Calculated properties

According to DFT (LDA), tetragonal (P42/nmc) HfO2 with Mg on 6.25% of the cation sites and compensating vacancies on 3.12% of the O sites (stress-free, one quasi-random Hf30Mg2O62 cell) (remark: the same calculation in r2SCAN+rVV10 missed its lab check; the tetragonal cell is distorted, and is tetragonal only on average) has a ⟨ε^S⟩, static relative permittivity of 30.0, an ε_min^S (static, smallest principal value) of 20.4, an intermediate principal value of the clamped static dielectric tensor of 30.5 and a largest principal static dielectric constant at fixed strain of 39.0.